w-Al0.75Sc0.25N with 6.25% O on the anion sublattice and 2.08% compensating vacancies on the cation sublattice, (0001)-oriented film at 0% biaxial strain, single Al35Sc12N45O3 special quasirandom structure / DFT (PBEsol) (remark: not checked against measurements) / longitudinal bulk acoustic wave velocity along the c axis, open circuit: 9.01 km/s
wurtzite GaN with La on 16.7% of the cation sites, stress-free, one quasi-random Ga40La8N48 cell / r2SCAN+rVV10 (remark: not checked against measurements) / longitudinal bulk acoustic wave velocity along the c axis, open circuit: 6.87 km/s
wurtzite GaN with Ca on 8.33% of the cation sites and Hf on 8.33% of the cation sites, (0001) film at 0% biaxial strain, one quasi-random Ga40Ca4Hf4N48 cell / DFT-LDA (remark: not checked against measurements) / longitudinal bulk acoustic wave velocity along the c axis, open circuit: 7.01 km/s
wurtzite ZnO with Mg on 58.3% of the cation sites, stress-free, one quasi-random Mg28Zn20O48 cell / r2SCAN+rVV10 (remark: not checked against measurements) / longitudinal bulk acoustic wave velocity along the c axis, open circuit: 7.21 km/s
wurtzite AlN containing 25 at.% lanthanum relative to total cations, relaxed lattice parameters and positions (zero stress), one Al36La12N48 SQS, no configurational averaging / r2SCAN+rVV10 / longitudinal bulk acoustic wave velocity along the c axis, open circuit: 7.91 km/s
wurtzite GaN co-doped with Ca (16.7% of cation sites) and Ti (16.7% of cation sites), (0001)-oriented film at -2% biaxial strain, single Ga32Ca8Ti8N48 special quasirandom structure / DFT (PBEsol) (remark: not checked against measurements) / longitudinal bulk acoustic wave velocity along the c axis, open circuit: 7.20 km/s
wurtzite GaN:Ge with 12.5% cation-site substitution and 4.17% of cation sites vacant for charge compensation, relaxed lattice parameters and positions (zero stress), one Ga40Ge6N48 SQS, no configurational averaging / r2SCAN meta-GGA (remark: not checked against measurements) / longitudinal bulk acoustic wave velocity along the c axis, open circuit: 7.91 km/s
As-doped wurtzite GaN (2.08% anion substitution), variable-cell relaxation to zero stress, Ga48N47As supercell / r2SCAN meta-GGA (remark: not checked against measurements) / longitudinal bulk acoustic wave velocity along the c axis, open circuit: 8.03 km/s
wurtzite GaN co-doped with Ca (16.7% of cation sites) and Nb (8.33% of cation sites), relaxed lattice parameters and positions (zero stress), one Ga36Ca8Nb4N48 SQS, no configurational averaging / r2SCAN meta-GGA (remark: not checked against measurements) / longitudinal bulk acoustic wave velocity along the c axis, open circuit: 6.94 km/s
wurtzite Ga0.75Sc0.25N containing 16.7 at.% gadolinium relative to total cations, relaxed lattice parameters and positions (zero stress), one Ga28Sc12Gd8N48 SQS, no configurational averaging / HSE06 hybrid DFT (remark: not checked against measurements) / longitudinal bulk acoustic wave velocity along the c axis, open circuit: 6.26 km/s
wurtzite GaN co-doped with Ca (16.7% of cation sites) and Hf (16.7% of cation sites), (0001)-oriented film at 0% biaxial strain, single Ga32Ca8Hf8N48 special quasirandom structure / r2SCAN+rVV10 (remark: not checked against measurements) / longitudinal bulk acoustic wave velocity along the c axis, open circuit: 6.17 km/s
wurtzite Al0.67Sc0.33N with Mg on 4.17% of the cation sites and Si on 4.17% of the cation sites, stress-free, one quasi-random Al28Sc16Si2Mg2N48 cell / DFT (PBEsol) / longitudinal bulk acoustic wave velocity along the c axis, open circuit: 8.39 km/s